Formula & Space group & Case & expt. & Functional & Remark & Result \\
\hline
MnCoSi & Pnma & (010) surface, 3.5 Å film & - & r²SCAN & - & work function 4.51 eV \\
AuCdSn$_{2}$ & P$\bar{3}$m1 & - & - & PET-MAD-S 1.6 (machine-learned potential) & - & lowest optical phonon at the zone centre (negative if imaginary) 39.05 cm⁻¹ \\
Fe$_{2}$NiRu & P4/mmm & - & - & r²SCAN & - & net magnetic moment 1.88 μB/atom \\
4H-Au & P63/mmc & (0001) surface, 12.0 Å film & Au (fcc, Fm-3m): mean surface energy = 1.4 J/m² & GGA-PBE & - & surface energy 0.92 J/m2 \\
C$_{3}$HfNbTa & P$\bar{3}$m1 & Hf-site Zr, on 1 of 6 sublattice sites & - & SCAN & - & density of states within about 0.4 eV of the Fermi level 0.258 states/eV per atom \\
ordered YSc$_{0.5}$In$_{0.5}$N$_{2}$(100) & I4/mmm & d$_{slab}$ = 9.5 Å & - & LDA & - & theoretical band gap 0.32 eV \\
TaNbW2 & P2/m & Zr substituting for Ta, 25% Zr & - & WC & - & density of states within about 0.4 eV of the Fermi level 0.765 states/eV per atom \\
ZrSn2PtSe8 & P2/m & - & - & LAK & - & hole mass (harmonic mean over directions) 0.534 m_e \\
AsCdPd$_{5}$ & P4/mmm & Pd-site Zn (12-fold site), 20% Zn doping & - & revPBE & - & density of states within about 0.4 eV of the Fermi level 0.350 states/eV per atom \\
GaVC2 & P63mc & (10-10) surface, 14.3 Å film & - & MACE-MPA-0 (machine-learned potential) & - & surface energy 1.46 J/m2 \\
CoAgAl2 & P4/mmm & under -2.4% of biaxial strain in the (001) plane (on the ordered crystal's own axes) & - & GGA-PBEsol & - & lattice constant a 2.786 Å; lattice constant c 6.952 Å \\
lithium gallium disulfide & - & (11$\bar{2}$0)-oriented film, about 8 Å thick, orientation given in the ordered crystal's axes, with selenium in place of the outermost sulfur & - & PBE0@PBE & - & ionization energy 7.09 eV \\
Si$_{2}$TaTi & Cmmm & - & - & GGA-PBE & - & density of states within about 0.4 eV of the Fermi level 0.543 states/eV per atom \\
ordered Ge$_{1.5}$Si$_{1.5}$N$_{4}$ & P$\bar{6}$ & N-site C (next to 3 Si), on 1 of 16 sublattice sites & - & GGA-PBEsol & - & largest spin moment on one atom 0.353 μB \\
ordered Ge$_{0.9}$Si$_{0.1}$ & Cm & neutral H in an interstitial position, 30 atoms per supercell & - & GGA-PBEsol & - & largest shift of a host atom 0.505 Å \\
ordered Ta$_{0.5}$Nb$_{0.5}$As$_{0.5}$P$_{0.5}$ & Imm2 & - & - & SevenNet-l3i5 (machine-learned potential) & without LO-TO splitting & highest zone-center phonon frequency 336 cm-1 \\
titanium diarsenide(010) & Pnnm & d$_{slab}$ = 9.8 Å & - & LDA & - & density of states within about 0.2 eV of the Fermi level 0.707 states/eV per atom \\
GeSiO4 & P-421m & (100) surface, 8.7 Å film & - & GGA-PBE & - & ionization energy 8.37 eV \\
ScCo2Si2 & I4/mmm & (100) surface, 3.7 Å film & - & GGA-PBEsol & - & surface energy 2.39 J/m2 \\
TaMoC2 & P-6m2 & - & - & SevenNet-l3i5 (machine-learned potential) & - & bulk modulus 280 GPa \\
Cu$_{6}$GaSn & P$\bar{6}$m2 & - & - & SCAN & - & density of states within about 0.4 eV of the Fermi level 0.294 states/eV per atom \\
SSeTa & P2$_{1}$/m & free-standing 2D crystal, 5L & - & rev-vdW-DF2 & - & work function 5.05 eV \\
carborundum & P3m1 & C-site P (site 4 of 5), on 1 of 20 sublattice sites & undoped SiC (6H, P63mc): band gap = 2.9 eV (298 K) & GGA-PBE & - & theoretical widest gap near the Fermi level 0.945 eV; theoretical gap between filled and empty levels 0.000 eV \\
C$_{7}$Si & P$\bar{4}$2m & Si-site Ge, -1% (001) epitaxial strain, dopant fraction 1/4 & - & HSE06@PBE & - & theoretical widest gap near the Fermi level 3.514 eV; theoretical gap between filled and empty levels 3.514 eV \\